DFT results

formula & symmetry & theory & result \\
\hline
Li$_{2}$BaSe$_{2}$ & I4/mmm, No. 139 & r²SCAN & m*$_{DOS}$ (electrons) 1.3 m_e; N$_{C}$ (300 K) 3.7e+19 cm^-3; energy separation to the next conduction band 0.54 eV; hole effective mass m$_{h}$* 0.85 m_e; density of states effective mass of holes 1.1 m_e; N$_{v}$ at room temperature 3.1e+19 cm^-3 \\
LiYBe2H8 & P-3m1 & r²SCAN & m*$_{DOS}$ (electrons) 1.6 m_e; N$_{C}$ (300 K) 4.9e+19 cm^-3; energy separation to the next conduction band 0.00 eV; hole effective mass m$_{h}$* 1.1 m_e; density of states effective mass of holes 4.3 m_e; N$_{v}$ at room temperature 2.2e+20 cm^-3 \\
SrSbO$_{3}$ & P2$_{1}$/c, No. 14 & r²SCAN & m*$_{DOS}$ (electrons) 0.41 m_e; N$_{C}$ (300 K) 6.5e+18 cm^-3; energy separation to the next conduction band 0.06 eV; hole effective mass m$_{h}$* 1.0 m_e; density of states effective mass of holes 4.5 m_e; N$_{v}$ at room temperature 2.4e+20 cm^-3 \\
Er$_{2}$OS$_{2}$ & P2$_{1}$/c, No. 14 & r²SCAN & m*$_{DOS}$ (electrons) 5.7 m_e; N$_{C}$ (300 K) 3.4e+20 cm^-3; energy separation to the next conduction band 0.00 eV; hole effective mass m$_{h}$* 1.1 m_e; density of states effective mass of holes 1.3 m_e; N$_{v}$ at room temperature 3.8e+19 cm^-3 \\
C$_{10}$H$_{9}$AgF$_{3}$N$_{3}$O$_{3}$S & P$\bar{1}$, No. 2 & r²SCAN+rVV10 & m*$_{DOS}$ (electrons) 4.7 m_e; N$_{C}$ (300 K) 2.5e+20 cm^-3; energy separation to the next conduction band 0.38 eV; density of states effective mass of holes 20 m_e; N$_{v}$ at room temperature 2.3e+21 cm^-3; energy separation ΔE to the next valence band 0.00 eV \\
RbAgZrTe$_{2}$S & P2$_{1}$/m, No. 11 & r²SCAN+rVV10 & m*$_{DOS}$ (electrons) 1.1 m_e; N$_{C}$ (300 K) 2.8e+19 cm^-3; energy separation to the next conduction band 0.11 eV; hole effective mass m$_{h}$* 0.51 m_e; density of states effective mass of holes 0.89 m_e; N$_{v}$ at room temperature 2.1e+19 cm^-3 \\
K3VO3Se & R3c & r²SCAN & m*$_{DOS}$ (electrons) 13 m_e; N$_{C}$ (300 K) 1.1e+21 cm^-3; energy separation to the next conduction band 0.00 eV; hole effective mass m$_{h}$* 21 m_e; density of states effective mass of holes 25 m_e; N$_{v}$ at room temperature 3.2e+21 cm^-3 \\
K$_{3}$Tl$_{3}$CaBr$_{8}$ & R$\bar{3}$m, No. 166 & r²SCAN+rVV10 & m*$_{DOS}$ (electrons) 0.52 m_e; N$_{C}$ (300 K) 9.3e+18 cm^-3; energy separation to the next conduction band 0.47 eV; hole effective mass m$_{h}$* 1.2 m_e; density of states effective mass of holes 1.3 m_e; N$_{v}$ at room temperature 3.8e+19 cm^-3 \\
CsSmSnS$_{3}$ & P2$_{1}$/m, No. 11 & r²SCAN+rVV10 & m*$_{DOS}$ (electrons) 0.92 m_e; N$_{C}$ (300 K) 2.2e+19 cm^-3; energy separation to the next conduction band 0.48 eV; hole effective mass m$_{h}$* 1.5 m_e; density of states effective mass of holes 4.5 m_e; N$_{v}$ at room temperature 2.4e+20 cm^-3 \\
LaMg$_{3}$P$_{3}$ & P6$_{3}$/mmc, No. 194 & r²SCAN & m*$_{DOS}$ (electrons) 1.4 m_e; N$_{C}$ (300 K) 4.2e+19 cm^-3; energy separation to the next conduction band 0.00 eV; hole effective mass m$_{h}$* 1.5 m_e; density of states effective mass of holes 2.3 m_e; N$_{v}$ at room temperature 8.5e+19 cm^-3 \\
CsNiO$_{2}$ & C2/m, No. 12 & r²SCAN+U & m*$_{DOS}$ (electrons) 6.0 m_e; N$_{C}$ (300 K) 3.7e+20 cm^-3; separation between the lowest conduction band and the next one of the same spin 0.01 eV; E$_{CBM}$(opposite spin) − E$_{CBM}$ 0.36 eV; hole effective mass m$_{h}$* 3.9 m_e; density of states effective mass of holes 6.5 m_e \\
MgHgTe$_{2}$ & C2/c, No. 15 & r²SCAN+rVV10 & m*$_{DOS}$ (electrons) 1.2 m_e; N$_{C}$ (300 K) 3.2e+19 cm^-3; energy separation to the next conduction band 0.04 eV; hole effective mass m$_{h}$* 0.71 m_e; density of states effective mass of holes 1.5 m_e; N$_{v}$ at room temperature 4.5e+19 cm^-3 \\
Cs2LiRhH6 & P-3m1 & r²SCAN & m*$_{DOS}$ (electrons) 1.7 m_e; N$_{C}$ (300 K) 5.5e+19 cm^-3; energy separation to the next conduction band 1.04 eV; hole effective mass m$_{h}$* 31 m_e; density of states effective mass of holes 32 m_e; N$_{v}$ at room temperature 4.5e+21 cm^-3 \\
C$_{20}$H$_{40}$Ag$_{2}$N$_{2}$O$_{6}$S$_{8}$ & P$\bar{1}$, No. 2 & r²SCAN+rVV10 & m*$_{DOS}$ (electrons) 11 m_e; N$_{C}$ (300 K) 8.7e+20 cm^-3; energy separation to the next conduction band 0.00 eV; hole effective mass m$_{h}$* 5.8 m_e; density of states effective mass of holes 4.4 m_e; N$_{v}$ at room temperature 2.3e+20 cm^-3 \\
Rb$_{2}$Rh(IO$_{3}$)$_{6}$ & R$\bar{3}$, No. 148 & r²SCAN & m*$_{DOS}$ (electrons) 19 m_e; N$_{C}$ (300 K) 2.1e+21 cm^-3; separation between the lowest conduction band and the next one of the same spin 2.18 eV; hole effective mass m$_{h}$* 35 m_e; density of states effective mass of holes 19 m_e; N$_{v}$ at room temperature 2.1e+21 cm^-3 \\
KSrCrF$_{6}$ & P$\bar{3}$1c, No. 163 & r²SCAN+U & m*$_{DOS}$ (electrons) 12 m_e; N$_{C}$ (300 K) 1e+21 cm^-3; separation between the lowest conduction band and the next one of the same spin 0.00 eV; E$_{CBM}$(opposite spin) − E$_{CBM}$ 0.85 eV; density of states effective mass of holes 31 m_e; N$_{v}$ at room temperature 4.2e+21 cm^-3 \\